Computed values

| Formula | Case | Method | Remark | Result |
|---|---|---|---|---|
| AlN(0001) with every outermost Al atom capped, 75% by NH2 and 25% by NH3 | reaction N-H* + Hf(NEtMe)4 → N-Hf(NEtMe)3* + HNEtMe (Hf(NEtMe)4 = tetrakis(ethylmethylamido)hafnium), slab cell with a surface area of 1.00 nm² | optB88-vdW//r²SCAN+rVV10 | not checked against measurements; the polar slab has an unscreened field | adsorbed-product state energy with respect to the isolated reactants -0.39 eV; ΔEr for non-interacting reactants going to non-interacting products 0.10 eV; ΔEr for non-interacting reactants going to non-interacting products, with the surface annealed -1.39 eV; product desorption energy 0.49 eV |
| gas-phase dissociation Ge(tBu)Cl3 → Ge(tBu)Cl2 + Cl | - | PBE0-D3(BJ)//ωB97X-D3(BJ) | not checked against measurements | bond dissociation energy (BDE) at 0 K 3.94 eV |
| SiBr3 adsorbed on Si-terminated TaSi2(10-12) | - | r²SCAN+rVV10//rev-vdW-DF2 | the same calculation in rev-vdW-DF2 missed its lab check | formation energy relative to HBr(g), SiH4(g) and H2(g) -3.45 eV |
| GaN(10-10) surface terminated by one NH2 per top-layer Ga and one H per top-layer N | reaction N-H* + Hf(NMe2)4 → N-Hf(NMe2)3* + HNMe2 (first ligand exchange), lateral cell area of 0.99 nm² | r²SCAN+rVV10 | not checked against measurements | E_ads before reaction (negative = bound) -1.21 eV; energy change on going from the separated reactants to the separated products -0.82 eV; overall reaction energy at the best site found, separated reactants to separated products -0.91 eV; ΔE_rxn from the separated reactants to the adsorbed products, prior to desorption -1.11 eV; E_des of the gaseous product 0.28 eV |